Simulation summary

Mo(CO)3(ads) → Mo(CO)2(ads) + CO(ads) on hexagonal MoSi2(10-11) (Si termination) was studied in rev-vdW-DF2 (remark: this method missed its lab check; no saddle, and the path may rise further; the top lies below the separated reactants or products), where its energy of the proposed path's top above the adsorbed reactant equals 0.38 eV. Within RPBE//rev-vdW-DF2, SiHF3* → SiF3* + H* on Mo(111) (remark: it probably has a faster way to split; no saddle was found on the path; the reactant is unbound in this method, so this means little; the top lies below the separated reactants or products) is found to have an energy of the proposed path's top above the adsorbed reactant of -0.07 eV. Within rev-vdW-DF2, the reaction Ir(C2H4)2(Cp)* → Ir(cyclo[CCHCHCHCH])(C2H4)2* + H* on Ir(111) (remark: this method missed its lab check; the barrier may be too low, as DFT didn't follow the whole path; no saddle, as the path falls straight to the products) is found to have an energy of the proposed path's top above the adsorbed reactant of 0.13 eV and an energy of the proposed path's top relative to the gas-phase reactant of -0.94 eV. the reaction Al(C2H5)2(Cp)* → Al(C2H5)2* + (Cp)* on Al/Co-terminated CoAl(110) was studied in rev-vdW-DF2 (remark: this method missed its lab check; the program warned about an electronic state; no saddle was found on the path), where its energy of the proposed path's top above the adsorbed reactant equals 0.53 eV and its energy of the proposed path's top relative to the gas-phase reactant equals -2.54 eV. Within RPBE//rev-vdW-DF2, Al(C2H5)2I* dissociation to Al(C2H5)2* + I* on the Al3Sc(111) surface exposing both Al and Sc (remark: an adsorbate has partly split; no saddle, as the path falls straight to the products) is found to have an energy of the proposed path's top above the adsorbed reactant of 0.04 eV. Within rev-vdW-DF2, scission of surface-bound Al(CH3)2 into surface-bound Al(CH3) and CH3 on Rh(111) (remark: this method missed its lab check; no saddle was found on the path) is found to have an energy of the proposed path's top above the adsorbed reactant of 0.00 eV. Within rev-vdW-DF2, bond scission in adsorbed SiHF3 yielding SiF3* + H* on the Si/Ti-terminated (131) plane of the C54 polymorph of TiSi2 (Miller indices for a < b < c) (remark: this method missed its lab check; no saddle, as the path falls straight to the products) is found to have an energy of the proposed path's top above the adsorbed reactant of 0.07 eV and an energy of the proposed path's top relative to the gas-phase reactant of -1.20 eV. Within r2SCAN+rVV10//rev-vdW-DF2, the surface reaction HI(ads) → H(ads) + I(ads) on Al/Ni-terminated NiAl(110) (remark: the same calculation in rev-vdW-DF2 missed its lab check; no saddle, as the path falls straight to the products; the top lies below the separated reactants or products) is found to have an energy of the proposed path's top above the adsorbed reactant of -0.01 eV and an energy of the proposed path's top relative to the gas-phase reactant of -0.38 eV. Si3H8* dissociation to SiH3SiH2SiH2* + H* on the CoSi(100) surface exposing both Co and Si was studied in RPBE//rev-vdW-DF2 (remark: an adsorbate has partly split; it probably has a faster way to split; no saddle was found on the path), where its energy of the proposed path's top above the adsorbed reactant equals 0.21 eV. the reaction Ni(CH3N(CH3)CH2C(CH3)O)* → Ni* + CH3N(CH3)CH2C(CH3)O* on Ni-terminated δ-Ni2Si(100) (axes b < a < c) was studied in optB88-vdW//rev-vdW-DF2 (remark: the same calculation in rev-vdW-DF2 missed its lab check; no saddle, as the path falls straight to the products), where its energy of the proposed path's top above the adsorbed reactant equals 0.35 eV. SiH2I(a) → SiH2(a) + I(a) on the (110) face of CsCl-prototype RuSi terminated by both Ru and Si was studied in optB88-vdW//rev-vdW-DF2 (remark: the same calculation in rev-vdW-DF2 missed its lab check; no saddle was found on the path), where its energy of the proposed path's top above the adsorbed reactant equals 0.18 eV. Within r2SCAN+rVV10//rev-vdW-DF2, the reaction SiHCl* → SiH* + Cl* on Si-terminated IrSi(011) (axes b < a < c) (remark: the same calculation in rev-vdW-DF2 missed its lab check; no saddle, as the path falls straight to the products) is found to have an energy of the proposed path's top above the adsorbed reactant of 0.26 eV. the reaction Ta(NH2)(HF)F4* → Ta(NH2)F4* + HF* on N-terminated ε-TaN(10-11) was studied in rev-vdW-DF2 (remark: this method missed its lab check; the barrier may be far too high, as the path may not begin at the reactant's lowest pose; no saddle, as the path falls straight to the products; a reactant or product has no intact minimum), where its energy of the proposed path's top above the adsorbed reactant equals 0.93 eV. Within RPBE//rev-vdW-DF2, cleavage of chlorine from surface-bound SiCl2CH3, with SiClCH3 and Cl both staying adsorbed, on tetragonal WSi2(112) terminated by silicon (remark: no saddle, as the path falls straight to the products) is found to have an energy of the proposed path's top above the adsorbed reactant of 0.58 eV. the elementary step Mo(CO)2* + * → Mo(CO)* + CO* on Si-terminated Mo3Si(110) was studied in r2SCAN+rVV10//rev-vdW-DF2 (remark: the same calculation in rev-vdW-DF2 missed its lab check; no saddle, as the path falls straight to the products), where its energy of the proposed path's top above the adsorbed reactant equals 0.45 eV. Within RPBE//rev-vdW-DF2, the reaction Ni(dmap)* → Ni* + dmap* on Si-terminated NiSi2(111) (dmap: 1-dimethylamino-2-propoxide) (remark: no saddle was found on the path) is found to have an energy of the proposed path's top above the adsorbed reactant of 0.30 eV.